Calculated properties

Compound & Case & Method & Remark & Energy of interstitial or interstitialcy Cu above the most favourable Cu configuration there [eV] \\
\hline
Cu migration along the coincidence-lattice interface of Rh(111) with Si-terminated 3C-SiC(111) & 4:3 surface unit cells, twist angle 30°, in-plane strain in SiC of 0.7% and 0.7% & RPBE & the same calculation in r2SCAN missed its lab check; an idealized interface; may depend on the cell's width & 3.10 \\
Cu diffusion along the coincidence interface of Ru(0001) with Ti(0001) & matched at 16:13 surface cells, rotated by 13.9°, Ti strained by 2.2% and 2.2% & DFT-PBEsol & the same calculation in r2SCAN missed its lab check; an idealized interface; metastable, as the host can rebuild around the defect & 0.16 \\